DFT results

| Crystal | Space group | Method | Remark | ΔE vs. BCC [meV per atom] |
|---|---|---|---|---|
| nickel | Fm-3m, cubic | MACE-MPA-0 (machine-learned potential) | - | -85.15 |
| hcp chromium | P6₃/mmc, hexagonal | CHGNet 0.3.0 (machine-learned potential) | - | 119.5 |
| face-centered cubic niobium | - | WC | doubtful: it includes the strain energy of another functional's geometry | 348.5 |
| hexagonal close-packed molybdenum | - | PET-OMat-S (machine-learned potential) | - | 443.6 |